Simulation summary

Calculations on GaVO4 [Cmmm] with DFT-HSE06 yield a Debye temperature from elastic wave velocities of 713.0 K. Calculations on NaLiCoS2 [Cm] with PET-OMat-S (machine-learned potential) yield a Debye temperature from elastic wave velocities of 370.9 K. With WC, we obtain for ScInPbI6 [P312] a Debye temperature from elastic wave velocities of 84.16 K. With PET-OMat-S (machine-learned potential), we obtain for TaFeNi2 [I4/mmm] a Debye temperature from elastic wave velocities of 391.8 K. Calculations on Hg2Cd5S7 [I-4m2] with DFT-r2SCAN yield a Debye temperature from elastic wave velocities of 196.3 K. Calculations on KTlIn2Cl4 [P2/m] with DFT-PBEsol yield a Debye temperature from elastic wave velocities of 139.3 K. Calculations on GeSi4C4Sn [Cm] with PET-MAD-S 1.6 (machine-learned potential) yield a Debye temperature from elastic wave velocities of 719.4 K. Calculations on AuScO2 [R-3m] (cell parameters taken from AgScO2) with DFT-PBEsol yield a Debye temperature from elastic wave velocities of 330.5 K. Calculations on MgSn4N5 [Immm] with DFT-PBEsol yield a Debye temperature from elastic wave velocities of 427.6 K. Calculations on D022 TaPd3 [I4/mmm] with DFT-PBEsol yield a Debye temperature from elastic wave velocities of 363.3 K. With SevenNet-l3i5 (machine-learned potential), we obtain for CaYSe2 [P4/mmm] a Debye temperature from elastic wave velocities of 265.9 K. With DFT-r2SCAN, we obtain for MgTa2S4 [Imm2] (at 4 GPa) a Debye temperature from elastic wave velocities of 282.1 K. Calculations on MgIn2SnN4 [I-42m] with DFT-r2SCAN yield a Debye temperature from elastic wave velocities of 427.6 K. Calculations on SnO2 [Pbca] with SG4 yield a Debye temperature from elastic wave velocities of 470.8 K. In the lab, SnO2 (rutile, P42/mnm) shows a Debye temperature of 554.8 K (298 K, from elastic constants, Hill average of measured single-crystal constants). Calculations on HfRh2Cu [P4/mmm] with DFT-r2SCAN yield a Debye temperature from elastic wave velocities of 362.6 K. Calculations on Rh2Zn3Pt3 [C222] with DFT-PBEsol yield a Debye temperature from elastic wave velocities of 287.4 K.